{"compound": "monoclinic neodymium arsenate (NdAsO₄)", "space_group": "P2₁/c", "method": "r²SCAN", "binding energy of the indirect exciton with lattice screening [eV]": 0.1478, "Eb (lowest exciton, electronic + ionic screening) [eV]": 0.1478, "radius of the lowest-energy exciton including ionic screening [angstrom]": 5.5, "relative reduction in binding energy of the lowest exciton (direct or indirect) due to ionic screening [%]": 66, "phonon energy at which the cumulative ionic screening reaches 90% of its total [meV]": 111}
{"compound": "rhombohedral YAg₃Te₃ (yttrium silver telluride)", "space_group": "R3̄", "method": "HSE", "valence-band Nv*K* at the HSE06 level": 1.0, "hole mass mh along the lowest-mass direction with the HSE06 hybrid functional [m_0]": 0.22, "mh* in the heaviest direction (HSE06) [m_0]": 0.70, "smallest HSE06-calculated vertical energy distance from the hole band to the next band near the VB edge [eV]": 0.17, "assured hole complexity factor calculated with the HSE06 hybrid functional": 1.0, "assured hole density-of-states effective mass (HSE06) [m_0]": 0.29}